DFT results

Compound & Space group & System & Functional & Remark & Calculated band gap [eV] & experimental value \\
\hline
cubic Pt$_3$Al & - & - & HSE06 & - & 0.0 & - \\
Ta$_3$Mo & P4/mmm & - & HSEsol & - & 0.0 & - \\
CdZn5SSe5 & Pm & on the lattice of MgZn5SSe5 & DD-r2SCANH & - & 2.8 & - \\
Rh$_2$ZnGe & P4/mmm & - & HSE06 & - & 0.0 & - \\
W7Ir & Pm-3 & - & HSE06 & - & 0.0 & - \\
YBiO2I2 & P4mm & +3% biaxial strain in the (001) plane, other dimensions held & HSE06+D3(BJ) & - & 2.5 & - \\
Ag$_2$BiAsO$_6$ & C2 & -1.2% uniaxial strain along [100] & LDA & - & 0.0 & - \\
HfSe$_2$ & R$\bar{3}$m & - & r2SCAN+D3(BJ) & doubtful: two programs disagree under rev-vdW-DF2 & 0.7 & HfSe2 (1T): band gap 1.1 eV (indirect) \\